Relaxed structures from a DFT study of Cu on Si's site at the Frank partial of interstitial type in Si (Fd-3m)

They can include metastable forms and reference structures, such as a clean host or a free molecule. Learned potentials proposed many of the starting structures, and made any amorphous part.

The defect in the dipole's cell (CuSi623, charge +1), relaxed in r2SCAN:
624
Lattice="20.0514 -20.3168 -0.0005 20.2121 20.3168 -0.0013 0 0 15.3992" pbc="T T T"
Si 25.358 -12.39 0.02
Si 18.648 -9.759 0.019
Si 14.118 -9.163 0.007
Si 20.898 -9.008 0.037
Si 14.142 -6.771 0.043
Si 25.565 6.795 0.036
Si 18.801 9.016 0.036
Si 25.58 9.187 0.001
Si 21.048 9.769 0.014
Si 14.33 12.393 0.023
Si 25.372 -10.045 0.053
Si 27.661 -9.523 0.091
Si 27.658 -7.14 0.101
Si 20.93 -6.656 0.071
Si 29.933 -6.584 0.099
Si 23.208 -5.965 0.089
Si 16.377 -5.897 0.065
Si 23.266 -3.589 0.121
Si 16.395 -3.516 0.113
Si 25.55 -2.872 0.148
Si 11.806 -2.813 0.119
Si 18.675 -2.736 0.119
Si 21.051 2.75 0.117
Si 27.858 2.819 0.071
Si 23.33 3.53 0.106
Si 16.46 3.599 0.132
Si 23.335 5.912 0.058
Si 16.5 5.975 0.094
Si 9.775 6.558 0.126
Si 18.779 6.665 0.072
Si 12.045 7.132 0.111
Si 12.037 9.516 0.093
Si 14.324 10.047 0.056
Si 29.923 -4.2 0.163
Si 18.733 -0.364 0.184
Si 25.492 -0.442 0.182
Si 21.013 0.377 0.179
Si 14.172 2.891 0.161
Si 9.759 4.157 0.174
Si 14.185 0.47 0.274
Si 11.922 -0.296 0.424
Si 27.702 0.334 0.437
Si 8.293 -1.339 1.471
Si 6.005 -1.134 1.597
Si 31.17 1.269 1.568
Si 33.6 -1.131 1.748
Si 5.95 1.129 1.663
Si 33.499 1.132 1.683
Si 3.838 1.959 1.744
Si 37.786 1.975 1.747
Si 22.068 18.351 1.736
Si 19.725 -19.146 1.762
Si 17.549 -15.998 1.848
Si 6.382 -4.764 1.841
Si 8.503 -3.635 1.84
Si 35.741 -1.939 1.78
Si 31.138 3.615 1.848
Si 33.268 4.764 1.849
Si 22.123 16.009 1.837
Si 19.918 19.158 1.76
Si 24.113 -16.056 1.876
Si 19.746 -15.202 1.863
Si 13.066 -13.217 1.876
Si 26.44 -13.247 1.945
Si 19.75 -12.87 1.902
Si 15.253 -12.237 1.894
Si 21.987 -12.139 1.921
Si 15.274 -9.876 1.929
Si 10.81 -9.57 1.894
Si 17.503 -9.017 1.947
Si 10.861 -7.189 1.89
Si 33.311 -4.736 1.904
Si 35.607 -4.252 1.877
Si 6.361 4.742 1.902
Si 28.84 7.221 1.887
Si 22.197 9.031 1.942
Si 28.888 9.601 1.892
Si 24.422 9.894 1.922
Si 17.703 12.149 1.92
Si 24.429 12.25 1.886
Si 19.938 12.881 1.897
Si 26.612 13.227 1.866
Si 13.247 13.25 1.948
Si 19.928 15.213 1.857
Si 28.738 -10.441 2.021
Si 22.014 -9.803 1.958
Si 24.292 -9.174 1.979
Si 30.993 -7.503 2.027
Si 24.327 -6.809 2.005
Si 17.528 -6.653 1.985
Si 26.608 -6.181 2.022
Si 12.984 -6.03 1.971
Si 19.793 -5.876 2
Si 26.721 -3.773 2.035
Si 12.976 -3.593 2.034
Si 19.835 -3.512 2.038
Si 22.127 -2.782 2.049
Si 15.238 -2.736 2.045
Si 24.499 2.748 2.034
Si 19.896 3.526 2.038
Si 26.755 3.617 2.016
Si 19.923 5.89 1.999
Si 26.723 6.053 1.965
Si 13.111 6.201 2.041
Si 22.184 6.668 1.979
Si 15.393 6.82 2.016
Si 8.697 7.493 2.036
Si 15.411 9.184 1.983
Si 17.687 9.813 1.958
Si 10.96 10.434 2.022
Si 29.004 -3.065 2.058
Si 22.175 -0.405 2.113
Si 24.459 0.347 2.137
Si 17.588 0.42 2.114
Si 17.607 2.796 2.059
Si 10.794 3.153 2.134
Si 13.076 3.794 2.077
Cu 28.82 -0.702 2.217
Si 15.318 -0.34 2.171
Si 10.88 0.714 2.424
Si 8.824 -0.071 3.334
Si 5.022 -1.922 3.544
Si 30.63 0.071 3.53
Si 7.151 1.596 3.582
Si 34.605 1.929 3.566
Si 20.743 -18.341 3.688
Si 32.387 -1.586 3.681
Si 2.865 -1.156 3.65
Si 36.808 -1.148 3.674
Si 2.832 1.159 3.669
Si 36.767 1.169 3.655
Si 18.899 18.351 3.685
Si 20.823 -15.998 3.782
Si 23.043 -15.259 3.803
Si 16.449 -15.233 3.775
Si 16.425 -12.907 3.814
Si 23.076 -12.944 3.843
Si 18.64 -12.096 3.83
Si 11.961 -10.22 3.822
Si 9.711 -6.537 3.804
Si 5.178 -4.212 3.756
Si 9.731 -4.145 3.789
Si 32.233 -3.898 3.838
Si 7.441 3.883 3.823
Si 29.982 4.212 3.806
Si 34.488 4.226 3.762
Si 29.993 6.59 3.81
Si 32.126 7.733 3.805
Si 25.581 9.188 3.85
Si 27.741 10.256 3.817
Si 21.05 12.11 3.825
Si 27.787 12.622 3.796
Si 23.261 12.924 3.807
Si 16.612 12.951 3.842
Si 23.22 15.245 3.767
Si 16.631 15.267 3.801
Si 18.85 16.008 3.777
Si 25.358 -12.388 3.87
Si 25.374 -10.043 3.902
Si 18.654 -9.753 3.868
Si 27.662 -9.517 3.942
Si 14.122 -9.159 3.856
Si 20.905 -9 3.885
Si 27.658 -7.132 3.947
Si 14.143 -6.767 3.892
Si 20.943 -6.646 3.919
Si 23.227 -5.955 3.932
Si 16.379 -5.895 3.913
Si 23.336 3.53 3.946
Si 23.337 5.912 3.906
Si 16.5 5.975 3.943
Si 18.779 6.665 3.921
Si 25.567 6.796 3.884
Si 18.801 9.017 3.885
Si 12.036 9.517 3.945
Si 21.048 9.769 3.863
Si 14.323 10.048 3.906
Si 14.33 12.393 3.873
Si 29.927 -6.561 3.969
Si 29.913 -4.168 3.957
Si 23.299 -3.575 3.96
Si 16.397 -3.515 3.961
Si 25.609 -2.885 3.959
Si 11.806 -2.813 3.968
Si 18.678 -2.735 3.966
Si 25.765 -0.468 4.007
Si 18.737 -0.364 4.029
Si 21.02 0.377 4.019
Si 21.057 2.75 3.963
Si 14.172 2.891 4.011
Si 27.944 2.893 3.975
Si 16.46 3.6 3.981
Si 9.758 4.158 4.024
Si 9.775 6.558 3.977
Si 12.044 7.134 3.963
Si 14.184 0.47 4.123
Si 28.137 0.41 4.198
Si 11.92 -0.296 4.274
Si 8.29 -1.339 5.321
Si 6.002 -1.134 5.447
Si 31.409 1.393 5.388
Si 33.699 -1.12 5.539
Si 5.947 1.129 5.513
Si 33.682 1.147 5.497
Si 19.723 -19.144 5.609
Si 35.812 -1.951 5.6
Si 3.835 1.959 5.593
Si 37.785 1.978 5.591
Si 22.066 18.353 5.584
Si 19.915 19.159 5.605
Si 24.112 -16.056 5.725
Si 17.549 -15.995 5.694
Si 19.746 -15.202 5.711
Si 13.086 -13.193 5.729
Si 15.268 -12.223 5.745
Si 10.811 -9.568 5.745
Si 10.861 -7.188 5.741
Si 6.382 -4.763 5.691
Si 35.619 -4.256 5.726
Si 8.502 -3.635 5.69
Si 31.194 3.688 5.715
Si 33.312 4.798 5.705
Si 28.839 7.229 5.744
Si 28.888 9.607 5.746
Si 24.429 12.251 5.736
Si 19.937 12.882 5.746
Si 26.612 13.227 5.716
Si 19.928 15.213 5.705
Si 22.123 16.011 5.685
Si 26.44 -13.247 5.794
Si 19.75 -12.869 5.751
Si 21.987 -12.139 5.77
Si 15.281 -9.866 5.778
Si 22.014 -9.802 5.808
Si 24.291 -9.174 5.829
Si 17.51 -9.01 5.796
Si 17.534 -6.647 5.833
Si 12.985 -6.029 5.82
Si 19.799 -5.871 5.846
Si 33.324 -4.741 5.759
Si 6.36 4.742 5.752
Si 19.923 5.89 5.847
Si 26.72 6.069 5.82
Si 22.184 6.668 5.826
Si 22.197 9.031 5.791
Si 15.411 9.184 5.832
Si 17.686 9.814 5.807
Si 24.423 9.894 5.771
Si 17.703 12.15 5.769
Si 13.252 13.248 5.8
Si 28.74 -10.439 5.871
Si 30.997 -7.499 5.878
Si 24.32 -6.809 5.858
Si 26.603 -6.192 5.878
Si 26.653 -3.781 5.905
Si 12.976 -3.593 5.883
Si 19.845 -3.507 5.881
Si 28.929 -3.132 5.945
Si 22.143 -2.779 5.885
Si 15.239 -2.736 5.893
Si 22.226 -0.403 5.915
Si 24.54 0.348 5.922
Si 17.608 2.796 5.906
Si 24.504 2.752 5.871
Si 19.897 3.526 5.882
Si 26.744 3.639 5.878
Si 13.074 3.794 5.926
Si 13.11 6.201 5.891
Si 15.392 6.821 5.865
Si 8.696 7.496 5.886
Si 10.96 10.437 5.875
Si 15.318 -0.341 6.018
Si 17.588 0.42 5.958
Si 10.793 3.152 5.984
Si 28.845 -0.675 6.291
Si 10.876 0.714 6.274
Si 8.819 -0.07 7.185
Si 30.875 0.098 7.24
Si 5.02 -1.922 7.394
Si 7.144 1.595 7.434
Si 34.65 1.942 7.439
Si 20.741 -18.341 7.539
Si 32.537 -1.576 7.479
Si 2.862 -1.156 7.5
Si 36.817 -1.145 7.525
Si 2.829 1.159 7.519
Si 36.8 1.171 7.52
Si 18.906 18.352 7.538
Si 20.822 -15.998 7.632
Si 16.464 -15.226 7.629
Si 5.177 -4.212 7.606
Si 9.73 -4.145 7.639
Si 34.508 4.236 7.622
Si 27.785 12.625 7.648
Si 23.22 15.247 7.616
Si 18.855 16.008 7.628
Si 23.042 -15.259 7.653
Si 16.431 -12.903 7.666
Si 23.076 -12.944 7.693
Si 25.358 -12.387 7.719
Si 18.644 -12.095 7.68
Si 11.96 -10.224 7.673
Si 18.654 -9.753 7.718
Si 14.122 -9.16 7.706
Si 20.903 -9.003 7.735
Si 14.144 -6.768 7.742
Si 9.711 -6.536 7.655
Si 32.252 -3.87 7.678
Si 7.439 3.882 7.673
Si 29.962 4.186 7.655
Si 29.985 6.575 7.663
Si 25.563 6.802 7.738
Si 32.123 7.727 7.655
Si 18.801 9.017 7.733
Si 25.579 9.192 7.702
Si 21.048 9.77 7.711
Si 27.739 10.26 7.67
Si 21.05 12.111 7.674
Si 14.335 12.391 7.723
Si 23.26 12.926 7.655
Si 16.615 12.951 7.693
Si 16.639 15.266 7.653
Si 25.375 -10.042 7.752
Si 27.663 -9.515 7.792
Si 27.659 -7.13 7.803
Si 20.933 -6.651 7.77
Si 29.926 -6.549 7.814
Si 23.213 -5.963 7.785
Si 16.38 -5.894 7.762
Si 23.265 -3.585 7.818
Si 16.399 -3.514 7.808
Si 25.552 -2.878 7.838
Si 11.805 -2.814 7.818
Si 18.682 -2.735 7.809
Si 21.045 0.376 7.84
Si 21.056 2.749 7.807
Si 27.898 2.844 7.817
Si 23.333 3.526 7.791
Si 16.459 3.599 7.827
Si 23.336 5.91 7.752
Si 16.5 5.975 7.791
Si 9.775 6.558 7.826
Si 18.778 6.665 7.768
Si 12.043 7.134 7.813
Si 12.037 9.517 7.796
Si 14.324 10.046 7.757
Si 29.935 -4.144 7.852
Si 25.549 -0.453 7.942
Si 18.752 -0.364 7.861
Si 14.171 2.89 7.858
Si 9.757 4.158 7.874
Si 14.182 0.469 7.969
Si 11.919 -0.297 8.121
Si 27.797 0.321 8.131
Si 8.286 -1.339 9.172
Si 31.387 1.363 9.218
Si 5.997 -1.134 9.299
Si 33.669 1.155 9.344
Si 33.73 -1.109 9.406
Si 5.94 1.129 9.366
Si 3.826 1.957 9.449
Si 22.068 18.352 9.437
Si 19.734 -19.145 9.468
Si 17.555 -15.994 9.549
Si 6.38 -4.761 9.542
Si 8.502 -3.634 9.54
Si 35.835 -1.949 9.46
Si 37.8 1.979 9.457
Si 22.125 16.01 9.537
Si 19.917 19.159 9.461
Si 24.11 -16.058 9.575
Si 19.75 -15.201 9.564
Si 13.082 -13.2 9.578
Si 26.439 -13.248 9.644
Si 19.752 -12.869 9.602
Si 15.265 -12.227 9.595
Si 21.987 -12.14 9.621
Si 15.278 -9.87 9.629
Si 10.811 -9.57 9.595
Si 17.506 -9.014 9.646
Si 10.862 -7.189 9.59
Si 33.325 -4.735 9.604
Si 35.623 -4.253 9.575
Si 31.185 3.664 9.555
Si 6.358 4.741 9.601
Si 33.304 4.789 9.554
Si 28.836 7.224 9.594
Si 22.195 9.032 9.638
Si 28.887 9.603 9.595
Si 24.418 9.901 9.62
Si 17.706 12.148 9.619
Si 24.426 12.256 9.585
Si 19.94 12.881 9.596
Si 26.61 13.229 9.567
Si 13.253 13.253 9.646
Si 19.932 15.213 9.557
Si 28.74 -10.439 9.721
Si 22.012 -9.804 9.658
Si 24.288 -9.177 9.679
Si 30.997 -7.489 9.728
Si 24.312 -6.813 9.709
Si 17.527 -6.652 9.684
Si 26.594 -6.196 9.73
Si 12.985 -6.03 9.67
Si 19.789 -5.878 9.698
Si 12.977 -3.594 9.731
Si 19.826 -3.514 9.735
Si 22.114 -2.784 9.746
Si 15.24 -2.736 9.74
Si 24.473 2.753 9.731
Si 19.892 3.525 9.728
Si 26.728 3.62 9.727
Si 19.92 5.89 9.694
Si 26.716 6.059 9.666
Si 13.112 6.198 9.739
Si 22.18 6.668 9.672
Si 15.394 6.818 9.714
Si 8.695 7.495 9.735
Si 15.413 9.182 9.681
Si 17.689 9.812 9.657
Si 10.958 10.443 9.721
Si 26.629 -3.787 9.761
Si 28.908 -3.143 9.819
Si 22.137 -0.407 9.796
Si 17.59 0.419 9.794
Si 24.399 0.355 9.833
Si 17.605 2.795 9.752
Si 10.794 3.151 9.832
Si 13.076 3.792 9.775
Si 15.32 -0.341 9.86
Si 28.808 -0.704 10.121
Si 10.88 0.713 10.123
Si 8.823 -0.07 11.033
Si 30.843 0.087 11.072
Si 5.015 -1.921 11.248
Si 32.517 -1.58 11.316
Si 7.149 1.595 11.28
Si 34.631 1.937 11.296
Si 20.732 -18.343 11.405
Si 2.855 -1.157 11.358
Si 36.823 -1.144 11.388
Si 2.822 1.159 11.379
Si 36.786 1.172 11.373
Si 18.91 18.352 11.395
Si 20.821 -15.999 11.486
Si 23.041 -15.26 11.504
Si 16.458 -15.23 11.48
Si 16.428 -12.906 11.517
Si 23.075 -12.945 11.544
Si 18.64 -12.098 11.531
Si 11.958 -10.229 11.522
Si 9.711 -6.537 11.504
Si 5.176 -4.211 11.458
Si 9.732 -4.145 11.488
Si 32.248 -3.876 11.524
Si 7.44 3.882 11.521
Si 29.954 4.171 11.497
Si 34.5 4.233 11.474
Si 29.984 6.564 11.508
Si 32.119 7.722 11.504
Si 25.576 9.195 11.546
Si 27.739 10.258 11.518
Si 21.05 12.11 11.526
Si 27.786 12.623 11.497
Si 16.616 12.95 11.541
Si 23.26 12.925 11.508
Si 23.219 15.247 11.47
Si 16.64 15.266 11.502
Si 18.856 16.008 11.478
Si 25.357 -12.389 11.569
Si 25.373 -10.044 11.602
Si 18.65 -9.756 11.568
Si 27.661 -9.517 11.641
Si 14.119 -9.163 11.556
Si 20.899 -9.007 11.586
Si 14.141 -6.771 11.592
Si 20.927 -6.655 11.621
Si 23.206 -5.967 11.637
Si 16.375 -5.897 11.613
Si 23.311 3.537 11.645
Si 23.327 5.918 11.602
Si 16.501 5.973 11.642
Si 18.78 6.663 11.62
Si 25.555 6.806 11.58
Si 18.801 9.015 11.585
Si 12.039 9.514 11.638
Si 21.049 9.768 11.563
Si 14.326 10.045 11.603
Si 14.336 12.391 11.569
Si 27.655 -7.132 11.654
Si 29.923 -6.552 11.667
Si 29.929 -4.147 11.719
Si 23.25 -3.591 11.671
Si 16.392 -3.518 11.66
Si 25.534 -2.883 11.694
Si 11.808 -2.814 11.667
Si 18.67 -2.738 11.665
Si 18.711 -0.366 11.719
Si 20.978 0.378 11.707
Si 21.037 2.751 11.659
Si 27.884 2.832 11.663
Si 14.174 2.889 11.709
Si 16.462 3.597 11.679
Si 9.758 4.157 11.723
Si 9.775 6.556 11.674
Si 12.045 7.131 11.659
Si 25.512 -0.458 11.788
Si 14.191 0.469 11.819
Si 11.925 -0.297 11.97
Si 27.768 0.302 11.967
Si 8.292 -1.339 13.02
Si 6.004 -1.134 13.147
Si 31.345 1.346 13.073
Si 5.95 1.129 13.213
Si 33.631 1.148 13.193
Si 19.704 -19.145 13.33
Si 35.81 -1.948 13.31
Si 33.698 -1.118 13.261
Si 3.838 1.959 13.295
Si 37.759 1.973 13.326
Si 22.057 18.353 13.296
Si 19.903 19.159 13.326
Si 24.113 -16.056 13.425
Si 17.545 -15.999 13.403
Si 19.743 -15.205 13.415
Si 13.078 -13.207 13.428
Si 15.26 -12.231 13.445
Si 10.809 -9.572 13.444
Si 10.861 -7.191 13.44
Si 6.382 -4.763 13.391
Si 33.327 -4.741 13.45
Si 35.621 -4.255 13.422
Si 8.503 -3.634 13.389
Si 31.174 3.653 13.401
Si 33.294 4.781 13.404
Si 28.834 7.218 13.439
Si 28.887 9.598 13.442
Si 24.429 12.251 13.436
Si 19.937 12.882 13.448
Si 26.611 13.228 13.416
Si 19.927 15.214 13.41
Si 22.121 16.011 13.389
Si 26.44 -13.248 13.493
Si 19.747 -12.873 13.453
Si 21.983 -12.144 13.471
Si 15.275 -9.873 13.479
Si 22.008 -9.808 13.508
Si 24.285 -9.181 13.529
Si 17.503 -9.016 13.497
Si 17.525 -6.654 13.534
Si 12.984 -6.031 13.52
Si 19.787 -5.88 13.55
Si 6.361 4.741 13.451
Si 19.921 5.89 13.549
Si 26.708 6.066 13.503
Si 22.182 6.668 13.529
Si 22.196 9.03 13.492
Si 15.412 9.184 13.532
Si 17.688 9.813 13.508
Si 24.422 9.894 13.472
Si 17.703 12.15 13.471
Si 13.254 13.247 13.492
Si 28.74 -10.442 13.569
Si 31.001 -7.511 13.568
Si 24.309 -6.818 13.56
Si 26.59 -6.2 13.581
Si 26.622 -3.793 13.612
Si 12.976 -3.594 13.583
Si 19.824 -3.516 13.587
Si 22.11 -2.786 13.601
Si 15.238 -2.737 13.594
Si 22.108 -0.408 13.634
Si 17.605 2.796 13.608
Si 24.461 2.756 13.571
Si 19.893 3.526 13.588
Si 26.711 3.639 13.562
Si 13.077 3.793 13.625
Si 13.111 6.2 13.589
Si 15.394 6.819 13.564
Si 8.697 7.493 13.584
Si 10.962 10.428 13.564
Si 28.897 -3.147 13.682
Si 15.317 -0.341 13.72
Si 17.586 0.419 13.664
Si 24.354 0.358 13.665
Si 10.795 3.152 13.682
Si 28.735 -0.704 13.986
Si 10.882 0.713 13.972
Si 8.826 -0.071 14.882
Si 30.777 0.053 14.919
Si 5.024 -1.922 15.094
Si 7.153 1.595 15.131
Si 20.745 -18.341 15.243
Si 32.472 -1.593 15.167
Si 2.867 -1.156 15.203
Si 2.833 1.159 15.221
Si 36.722 1.168 15.241
Si 34.544 1.913 15.182
Si 20.823 -15.998 15.334
Si 16.445 -15.239 15.331
Si 5.178 -4.213 15.306
Si 9.731 -4.145 15.338
Si 36.775 -1.149 15.255
Si 29.933 4.16 15.337
Si 34.484 4.218 15.327
Si 27.786 12.622 15.346
Si 23.22 15.246 15.318
Si 18.848 16.009 15.33
Si 18.875 18.354 15.255
Si 23.043 -15.259 15.353
Si 16.42 -12.913 15.367
Si 23.075 -12.944 15.393
Si 18.635 -12.102 15.381
Si 11.957 -10.229 15.371
Si 9.711 -6.537 15.354
Si 32.235 -3.896 15.363
Si 7.441 3.883 15.372
Si 29.984 6.556 15.354
Si 32.115 7.72 15.351
Si 27.74 10.256 15.366
Si 21.05 12.11 15.375
Si 23.261 12.924 15.357
Si 16.611 12.952 15.394
Si 16.631 15.269 15.356
